Calculated properties

crystal; space group; system; functional; remark; result
zirconium nitride (ZrN); P63/mmc; (10-10) slab, 8.2 Å thin film; WC; doubtful; mean density of states in a window of roughly ±0.2 eV centred on EF 0.355 states/eV per atom
zirconium titanium nitride (ZrTi5N6); C2/m; (100) slab, 19.2 Å thin film; vdW-DF-C09; -; work function Φ 3.01 eV
cubic perovskite CsPbI3; -; -; PBE; -; CBM effective mass 0.18 m_e
CaIn2; P63/mmc; Sc substituting for Ca, 1 in 12; PBE; -; ΔE_sub 0.80 eV
Ti2HfCN2; Imm2; -; PBEsol; -; heat of formation -1.63 eV/atom
SeS2; C2; neutral S-on-Se antisite, 24 atoms/cell; PBE+D3(BJ); -; "mean outward relaxation of the nearest neighbours around the defect -0.077 Å; maximum change in position of a host atom 0.084 Å"
PtPdSi2; Pmc21; -; MACE-MPA-0 (machine-learned potential); without LO-TO splitting; ω_max(Γ) 348 cm^-1
intermetallic Au2CuSn3; Cmc21; -; LDA; -; mean density of states in a window of roughly ±0.4 eV centred on EF 0.352 states/eV per atom
ScAl3N4; Pm-3m; -; PBE; -; "maximum zone-centre vibrational frequency of the computational cell 690.8 cm^-1; ΔH_mix relative to ScN (Fm-3m) and AlN (Fm-3m) 168.5 meV atom⁻¹"
hafnium selenide (HfSe2); P21/c; (001) slab, 6.6 Å thin film; RPBE; -; ionization potential 6.01 eV
(11-20)-oriented ordered HgSe0.5Te0.5 surface; P3m1; 9.1 Å thin film; LDA; doubtful: it includes the strain energy of another functional's geometry; surface formation energy 0.20 J/m^2
ordered ZnSe0.25Te0.75; Amm2; substitutional Ga impurity at the Zn site (next to 1 Se and 3 Te), 6.25% Ga substitution; PBE+D3(BJ); -; "computed max. energy gap near EF 0.564 eV; computed electronic gap between occupied and empty levels 0.000 eV"
orthorhombic SrCuO2; -; substitutional Ba impurity at the Sr site, 1 out of 8; PBEsol; -; mean density of states in a window of roughly ±0.4 eV centred on EF 0.172 states/eV per atom
(11-20)-oriented θ-TaN surface; P-6m2; 5.9 Å thin film; r2SCAN; -; "average nearest-neighbor distance 2.110 Å; film thickness t from the outermost nuclear positions 4.196 Å; min. internuclear distance 2.051 Å"
WMo2; I4/mmm; (001) surface, 4.7 Å film; LDA; -; computed energy gap 0.00 eV
(0001)-oriented ilmenite-type MgGeO3 surface; -; 9.3 Å thin film; LDA; -; ionization potential 6.21 eV